Computed values

cubic yttrium sesquioxide in Ia-3, cubic, F dopant on an O site
functional: hybrid DFT (HSE06)
remark: a lower state may be missing; a charge may not be stable; the carriers may be the host's own; a further charge may be stable; this method missed its lab check
minimum stable charge state: -1 e

the gas-phase dissociative electron attachment e⁻ + BCl3 → BCl2 + Cl⁻
functional: ωB97M-V//ωB97X-D3(BJ)
remark: not checked against measurements
reaction threshold energy from thermochemistry at 0 K: 1.58 eV

fluorinated In2O3(111) surface of the bixbyite phase at a F coverage of 3.4 nm⁻², reaction InH2* + F* + H2(g) → InH3* + HF(g) at a top In atom (originally bonded to 3 O and 3 F), 1.78 nm^2 surface supercell
functional: HSE06-D3(BJ)//r2SCAN+rVV10
remark: not checked against measurements; a state may be metastable
reaction energy ΔE for taking up the ligand: 1.35 eV

clean (110) facet of W, reaction MoO2Cl2 → MoOCl2* + O* at a full inhibitor layer of acetylacetone (enol) (bound by Hacac → C5H7O2* + ½ H2; 2.7 per nm²), 1.48 nm² surface unit cell, gas-phase pressure of 10 Pa
functional: transition-state theory on optB88-vdW//r2SCAN+rVV10
remark: not checked against measurements; from a constrained structure, not a true saddle; the rate leaves out the wait in a deeper state, so may be far too fast; the top may be a constrained point on the way into the layer; with estimated vibrations
log10 of the site-normalized net reaction rate in s⁻¹ at 250 °C, with competing channels neglected: 0.0
log10 of the site-normalized net reaction rate in s⁻¹ at 400 °C, with competing channels neglected: -0.1
log10 of the site-normalized net reaction rate in s⁻¹ at 550 °C, with competing channels neglected: -0.2

CH3OH* → CH3O* + H* on the Si-terminated tetragonal WSi2(112) surface
functional: rev-vdW-DF2
breaking O-H bond distance at the TS: 1.29 Å
ν‡ (magnitude of the imaginary frequency, fixed slab): 1183 cm^-1
Bader charge on the adsorbate in the transition state (net): -0.51 e
E_ZPE(TS) − E_ZPE(IS): -0.19 eV

monoclinic ordered In0.125Al0.875N in Cm, monoclinic, Zr dopant on an In site, alloy with an ordered atomic arrangement
functional: r2SCAN with HSE06 band edges + a polaron self-interaction correction
remark: this method missed its lab check on levels
0–0 transition energy for hole capture starting from charge state 0: 4.18 eV
E_rel (h⁺ capture at q = 0): 0.68 eV
mean phonon energy of the q → q + 1 hole-capture transition with q = 0: 84 meV
lower limit of the Huang-Rhys parameter for hole capture at q = 0: 8.1
classical hole capture barrier from the configuration coordinate diagram (initial charge 0): 4.47 eV
emission linewidth at 300 K for hole capture by the 0 charge state: 0.59 eV

gas-phase dissociative ionization e⁻ + InMe(acac) → In(acac) + CH3⁺ + 2 e⁻, acac: acetylacetonato
functional: ωB97M-V//ωB97X-D3(BJ)
remark: not checked against measurements
reaction threshold energy from thermochemistry at 0 K: 10.49 eV

O vacancy near the SiO2/4H-SiC interface on the polar basal-plane faces, 2.5 Å into the amorphous SiO2 from interface 2, the C face, (000-1), of 4H-SiC against SiO2, at a site bonded to 2 Si, Fermi level at the VBM of 4H-SiC, against O2 molecules
functional: HISS
remark: one site in one model; not checked against measurements
E^f (q = +2): 4.92 eV
E^f (q = +1): 6.15 eV
E^f (q = 0): 6.40 eV
E^f (q = -1): 10.49 eV
E^f (q = -2): 15.14 eV

amorphous-phase Cu65Al35, melt-quench model
functional: LDA on PBEsol geometries
remark: one sample is partly crystalline; a learned potential made the glass
electronic density of states at the Fermi energy: 0.23 states/(eV atom)

gaseous GeCl3(NSi2H6)⁺, doublet, cation of: trichloro(disilylamino)germane
functional: ωB97X-D3(BJ)
zero-point energy: 1.663 eV

layered hexagonal (held flat) AlN with B on 25% of the cation sites, with the dopants confined to every second basal plane, stress-free, Al36B12N48 cell
functional: r2SCAN+rVV10
V per cation: 18.46 Å³
c/a lattice parameter ratio: 1.237

monoclinic zirconium(IV) oxide in P2_1/c, monoclinic, W dopant on a Zr site, M_tot = 0 μ_B at q = +2, M_tot = 1 μ_B at q = +1
functional: HISS
remark: such values missed their lab check
Franck–Condon relaxation energy in charge state +2 after a vertical transition from charge state +1: 0.98 eV
electron–phonon coupling strength (Huang–Rhys factor) in charge state +2, from the geometry of charge state +1: 16
effective phonon energy at charge +2, +2/+1 configuration coordinate: 56 meV
Franck–Condon relaxation energy in charge state +1 after a vertical transition from charge state +2: 1.02 eV
electron–phonon coupling strength (Huang–Rhys factor) in charge state +1, from the geometry of charge state +2: 17
effective phonon energy at charge +1, +2/+1 configuration coordinate: 55 meV

third transition state in the aqueous cleavage of the Si-N bond of Si(NH2)3-NHSiH3 (a cluster model of silicon nitride) by HF with HCl, 3 further explicit waters, etchant at 1 mol/L, its parts already together, associative path; at this point: 2 H transfers
functional: B3LYP-D4/C-PCM
interatomic distance r(Si-N) for the bond to the departing group: 1.781 Å
magnitude of the imaginary vibrational frequency: 1032 cm^-1

Ta(N(CH3)2)4N adsorbed on N-terminated ε-TaN(10-11)
functional: RPBE//rev-vdW-DF2
remark: the same calculation in rev-vdW-DF2 missed its lab check; some starts fell apart, so it may be short-lived
ΔEf [Ta(s), CH4(g), NH3(g), H2(g) reference]: 7.43 eV

adlayer of iPr-dad on Ni/Si-terminated NiSi(111), 1.54 nm² cell, iPr-dad: 1,4-diisopropyl-1,4-diazabutadiene
functional: r2SCAN+rVV10//rev-vdW-DF2
remark: not checked against measurements
average E_ads at 0.6 adsorbates/nm², negative for exothermic adsorption: -3.64 eV
average E_ads at 1.3 adsorbates/nm², negative for exothermic adsorption: -3.49 eV
average E_ads at 1.9 adsorbates/nm², negative for exothermic adsorption: -2.99 eV
average E_ads at 2.6 adsorbates/nm², negative for exothermic adsorption: -2.31 eV

gas-phase dissociative electron attachment e⁻ + ZnMe(NCO) → Zn(NCO) + CH3⁻
functional: r2SCAN-D4//ωB97X-D3(BJ)
remark: not checked against measurements
reaction threshold energy from thermochemistry at 0 K: 3.25 eV

In-Ga-Zn oxide (amorphous, 3:1:1 metal atomic ratio), O atom (bonded to 2 In and 2 Zn; 2.69 Å from the defect) at an O vacancy (charge +2; the missing O was bonded to 1 In and 3 Zn; nearest metals Zn at 2.2 Å, Zn at 2.6 Å, In at 2.7 Å, Zn at 2.7 Å and Zn at 3.3 Å)
functional: HSE06 on r2SCAN geometries
remark: such values missed their lab check; a learned potential made the glass
¹⁷O NMR quadrupolar coupling parameter C_Q: 5.20 MHz

amorphous In-Zn mixed oxide with a molar In-to-Zn ratio of 1:3, Zn atom (bonded to 4 O at 1.94 to 2.03 Å) (the higher in coupling of 2 such), melt-quench model no. 1, without defects
functional: LAK on r2SCAN geometries
remark: such values missed their lab check; a learned potential made the glass
⁶⁷Zn quadrupolar coupling constant C_Q: 20.6 MHz

gas-phase reaction TiCl4(SMe2) → TiCl4 + Me2S
functional: ωB97M-V//PBE0-D3(BJ)
remark: not checked against measurements
bond-breaking enthalpy at 298 K: 47.9 kJ mol⁻¹
ΔG (298 K, 1 bar): 2 kJ mol⁻¹
ΔG (500 K, 1 bar): -31 kJ mol⁻¹
ΔG (700 K, 1 bar): -62 kJ mol⁻¹

elementary step Mo(NH2)(HF)F5* → Mo(NH2)F5* + HF* on the Mo/N termination of β-Mo2N(001)
functional: r2SCAN+rVV10//rev-vdW-DF2
remark: the same calculation in rev-vdW-DF2 missed its lab check; may include the slab's own magnetism
Ea from the adsorbed reactant: 0.31 eV

Cl_i in a-In-Ga-Zn-O (In:Ga:Zn = 1:4:1), Fermi level at the conduction band edge, relative to ½Cl2
functional: hybrid DFT (HSE06)
remark: a learned potential made the glass; not checked against measurements
standard deviation of the defect formation energy across sites (q = -1): 0.45 eV

diamond cubic elemental silicon in Fd-3m, cubic, pair made of Cu in an interstitial position and substitutional Ga, minimum-energy configuration at every charge state
functional: DD-r2SCAN
defect relaxation volume for q = 0: 7.6 Å³
formation energy sensitivity to equibiaxial tensile strain in the (001) plane for the defect with charge 0, ∂E_form/∂ε: -60 meV/%
lowest slope of formation energy vs. tensile strain among defect orientations, uniaxial stress along [110], charge 0: -32 meV/%
maximum ∂E_form/∂ε over orientations, uniaxial tension along [110] with lateral relaxation, charge state 0: -24 meV/%

α-quartz silicon(IV) oxide, pair made of an O vacancy and a Hf dopant on a Si site, charge -1, spin 1/2, about C1 symmetry, nucleus: O with 2 Si at 1.61 to 1.62 Å, 3.5 Å from the atom with the most spin
functional: r2SCAN on HSE06 geometries
remark: a lower, rearranged state exists
oxygen-17 quadrupole coupling constant (QCC): -5.15 MHz
atomic spin population (Voronoi partitioning): 0.036 electrons

amorphous In-Ga-Zn oxide (In:Ga:Zn = 2:2:1), defect-free, quenched sample 1
functional: HSE06 ΔSCF on r2SCAN geometries
remark: such values missed their lab check; a learned potential made the glass
Δ(ΔBE) vs. crystalline In2O3 (mean O 1s BE minus mean In 3d BE): 0.05 eV
change in the mean core-level separation Eb(O 1s) − Eb(Ga 2p) compared with the β-Ga2O3 crystal: -0.31 eV
Δ(ΔBE) vs. crystalline ZnO (mean O 1s BE minus mean Zn 2p BE): -0.16 eV

hydroxyl-terminated α-Al2O3(0001), 15.3 bridging OH per nm², reaction O-H* + B2H6 → O-B2H5* + H2 (first ligand exchange), periodic surface cell, 1.37 nm²
functional: HSE06-D3(BJ)//r2SCAN+rVV10
remark: r2SCAN+rVV10 missed its lab check on barriers; a lower path may exist; other bonds change too
reaction barrier starting from an intermediate, E_act: 2.20 eV
ETS − E(separated reactants): 1.45 eV
reverse activation energy from the adsorbed products: 0.53 eV
energetic span of the reaction path, desorption included (largest rise from any state to a later one): 2.20 eV

zincblende cadmium monosulfide in F-43m, cubic, Zn dopant on a Cd site, optimal growth conditions for doping, Zn at -1.97 eV and Cd at -1.61 eV on a chemical-potential scale where the pure elements are 0
functional: r2SCAN with HSE06 band edges
remark: not checked against measurements
defect formation energy ΔHD,q (q = +2, EF = EV): 0.65 eV
defect formation energy ΔHD,q (q = 0, EF = EV): 0.13 eV
formation energy with the Fermi level at midgap: 0.13 eV

a 5-atom Au cluster on Cu(111), unreacted with the surface
functional: r2SCAN+rVV10
remark: this method missed its lab check; a larger cell may hold a lower, longer shape
energy of the heaped or upright form less the flat-lying form: 0.53 eV

amorphous Si3N4 functionalized with fluorine at 4.3 atoms/nm² and NH at 4.3 groups/nm², butanethiol adsorbed, simulation cell cross-section 1.16 nm²
functional: transition-state theory on ωB97M-V//r2SCAN+rVV10
remark: not checked against measurements; one patch of a glass that a learned potential made; the slab has a lower form
activation energy for molecular desorption from the Arrhenius equation at 250 °C: 0.66 eV
lg(k_des/s⁻¹), molecular desorption, T = 150 °C: 8.9
lg(k_des/s⁻¹), molecular desorption, T = 250 °C: 10.4
lg(k_des/s⁻¹), molecular desorption, T = 350 °C: 11.4
lg(k_des/s⁻¹), molecular desorption, T = 450 °C: 12.1

Si(110)/SiO2 interface, Si dangling bond (backed by three Si, a centre of the Pb family) near the interface, 0.7 Å into the Si from interface 2, total charge 0, reaction: Si• + H2 → Si-H + H
functional: HISS
remark: one path at one site in one model; the bonds that change differ from those named; the released atom ends up bonded, not free; the same calculation in HSE06 missed its lab check
forward reaction barrier: 1.07 eV
reverse reaction barrier: 0.64 eV
energy of the final state relative to the initial state: 0.44 eV

(-111)-oriented β-ZrF4 surface, reaction Zr* + 4 F* + 3 CH4(g) → Zr vacancy + ZrF(CH3)3(g) + 3 HF(g) at a top Zr atom (originally bonded to 6 F), 1.80 nm^2 surface supercell
functional: rev-vdW-DF2//r2SCAN+rVV10
remark: r2SCAN+rVV10 missed its lab check on which materials etch
overall energy of reaction per atom etched: 9.31 eV

(110) facet of IrAl, Al/Ir-terminated, with adsorbed AlCl, cell cross-section 1.02 nm^2
functional: RPBE//rev-vdW-DF2
remark: not checked against measurements
average E_ads at 1.0 adsorbates/nm², negative for exothermic adsorption: -2.98 eV
average E_ads at 2.9 adsorbates/nm², negative for exothermic adsorption: -2.93 eV
average E_ads at 3.9 adsorbates/nm², negative for exothermic adsorption: -2.93 eV
average E_ads at 4.9 adsorbates/nm², negative for exothermic adsorption: -2.79 eV
average E_ads at 5.9 adsorbates/nm², negative for exothermic adsorption: -2.72 eV
average E_ads at 6.8 adsorbates/nm², negative for exothermic adsorption: -2.62 eV

gas-phase dissociation InH(NMe3)⁺ → In(NMe3) + H⁺
functional: ωB97M-V//ωB97X-D3(BJ)
remark: not checked against measurements
dissociation energy at 0 K: 9.42 eV